Calculated properties

r2SCAN meta-GGA predicts that cubic TiFe4Sn (F-43m) has an elastic constant (C11) of 230 GPa, an elastic constant (C12) of 99.3 GPa and an elastic constant (C44) of 96.2 GPa. r2SCAN meta-GGA gives Au2O3 (Fdd2) an elastic constant (C11) of 213 GPa, an elastic constant (C12) of 79.6 GPa, an elastic constant (C13) of 87.8 GPa, an elastic constant (C22) of 237 GPa, an elastic constant (C23) of 77.1 GPa and an elastic constant (C33) of 94.8 GPa.